Computed values

* Cs2SrH4 [#139]: r2SCAN+rVV10 ρ 3.32 g/cm^3, atomization energy per atom 2.28 eV/atom
* Ba2ZrS4 [#139]: r2SCAN ρ 4.18 g/cm^3, ΔE vs. competing phases -3 meV/atom, atomization energy per atom 5.31 eV/atom
* MgIrSn4 [#125]: r2SCAN ρ 8.74 g/cm^3, atomization energy per atom 3.79 eV/atom, N(EF) 0.412 per eV per atom
* Tl2Bi2SnO6 [#147]: r2SCAN+rVV10 ρ 8.29 g/cm^3, ΔE vs. competing phases 73 meV/atom, atomization energy per atom 4.04 eV/atom
* LaLuSe3 [#62]: r2SCAN ρ 6.65 g/cm^3, atomization energy per atom 5.40 eV/atom
* Bi2Cu2HgS5 [#160]: r2SCAN+rVV10 ρ 6.76 g/cm^3, ΔE vs. competing phases 57 meV/atom, atomization energy per atom 3.24 eV/atom
* SrCd2Cl6 [#162]: r2SCAN+rVV10 ρ 3.59 g/cm^3, ΔE vs. competing phases 26 meV/atom, atomization energy per atom 3.29 eV/atom
* Ca3UN4 [I4/mmm]: r2SCAN+rVV10 ρ 5.90 g/cm^3, ΔE vs. competing phases 12 meV/atom, atomization energy per atom 5.53 eV/atom
* LiCrTeSe [#160]: r2SCAN+rVV10 ρ 5.30 g/cm^3, ΔE vs. competing phases 36 meV/atom, atomization energy per atom 3.54 eV/atom
* alpha-zirconium nitride chloride: r2SCAN+D4 ρ 3.90 g/cm^3, ΔE vs. competing phases 50 meV/atom
* CsLaZnTe3 [#63]: r2SCAN+rVV10 ρ 5.22 g/cm^3, ΔE vs. competing phases -3 meV/atom, atomization energy per atom 3.72 eV/atom [experiment: density 5.248 g/cm³ (orthorhombic, 153 K, calculated from X-ray cell)]
* InSiHS [#31]: r2SCAN+rVV10 ρ 3.37 g/cm^3, ΔE vs. competing phases 45 meV/atom, atomization energy per atom 3.53 eV/atom
* CaSc2Se4 [#10]: r2SCAN+rVV10 ρ 4.22 g/cm^3, ΔE vs. competing phases 13 meV/atom, atomization energy per atom 5.13 eV/atom
* Li2AgBiBr6 [#5]: r2SCAN+rVV10 ρ 4.97 g/cm^3, ΔE vs. competing phases 6 meV/atom, atomization energy per atom 2.89 eV/atom
* ZrNi4P2 [#136]: r2SCAN ρ 7.64 g/cm^3, ΔE vs. competing phases -20 meV/atom, atomization energy per atom 5.29 eV/atom, N(EF) 0.82 per eV per atom
* Mg2PtSb [#216]: r2SCAN ρ 7.91 g/cm^3, ΔE vs. competing phases 475 meV/atom, atomization energy per atom 3.15 eV/atom, N(EF) 0.72 per eV per atom